First-principles data

We ran LDA on monoclinic manganese chloride (space group C2/m) ((001) biaxial strain, ε = -2%) and found that its net magnetization is 0.00 μB/atom.
We ran PBE+U on orthorhombic CrCsKO3 (space group Cmce) and found that its net magnetization is 0.00 μB/atom.
When gamma′-tetranickel nitride (+1% equibiaxial strain in (110), other strain components zero) is calculated with PBE, the net magnetization is 0.37 μB/atom.
When goethite (HFeO2) (space group Pnma) (-0.75% biaxial strain in the (001) plane) is calculated with PBE (remark: not the ground state; doubtful), the net magnetization is 0.99 μB/atom.
We ran PBEsol on rhombohedral CoLi2Mn3O8 (space group R3m) ((0001) biaxial strain, ε = +0.5%) and found that its net magnetization is 0.43 μB/atom.
When tetragonal BFN (space group P4/mmm) ((001) biaxial strain, ε = -1.5%) is calculated with PBE (remark: not the ground state), the net magnetization is 0.43 μB/atom.
When trigonal BrCrLiP (space group P3m1) ((0001) biaxial strain, ε = +3%) is calculated with PBEsol, the net magnetization is 0.75 μB/atom.
We ran PBEsol on tetragonal AgPt2Ti (space group P4/mmm) and found that its net magnetization is 0.17 μB/atom.
We ran LDA (VWN) on VWS4 (space group P-6m2) and found that its net magnetization is 0.00 μB/atom.
When hexagonal AgCo (space group P-6m2) (ε_[1-100] = -3.6%, uniaxial) is calculated with r2SCAN+rVV10, the net magnetization is 0.92 μB/atom.
We ran RPBE on rhombohedral BiMn2O6Sb (space group R3) and found that its net magnetization is 0.80 μB/atom.
We ran PBEsol on cubic Cd2CoO6Te (space group Fm-3m) and found that its net magnetization is 0.32 μB/atom.
We ran PBE+U on monoclinic Mn2NiO6Sr (space group C2/m) and found that its net magnetization is 0.80 μB/atom.
When rhombohedral O6Sc2TiY (space group R32) is calculated with SCAN, the net magnetization is 0.10 μB/atom.
When orthorhombic NiPd (space group Imma) is calculated with PBE, the net magnetization is 0.54 μB/atom.
We ran PBEsol on monoclinic Ni2Pd (space group C2/c) ((010) biaxial strain, ε = -1.6%) and found that its net magnetization is 0.58 μB/atom.
When Mn3Co3Sn2 (space group Amm2) (-2% biaxial strain in the (001) plane) is calculated with PBEsol, the net magnetization is 1.29 μB/atom.
We ran PBE on L12 FePd3 and found that its net magnetization is 1.08 μB/atom. When it is measured, the saturation moment per atom is 1.09 μB (Cu3Au type, 0 K, ordered state).
When TiLi2 (space group P63/mmc) is calculated with PBE (remark: doubtful), the net magnetization is 0.77 μB/atom.
When EuBi3 (space group P4/mmm) (-1.5% biaxial strain in the (001) plane) is calculated with AM05+U, the net magnetization is 0.00 μB/atom.
When orthorhombic Co6Eu3Sn5 (space group Immm) is calculated with PBE+U, the net magnetization is 1.13 μB/atom.
We ran PBE on tetragonal Ba3O9TaTi2 (space group P4/mmm) (ε_[110] = -1%, uniaxial) (remark: doubtful) and found that its net magnetization is 0.04 μB/atom.
When monoclinic Fe7Ni (space group C2/m) ((001) biaxial strain, ε = -2%) is calculated with LDA, the net magnetization is 1.75 μB/atom.
We ran MS2 on orthorhombic O4TiV (space group Cmmm) (at the lattice parameters of TiNbO4) and found that its net magnetization is 0.17 μB/atom.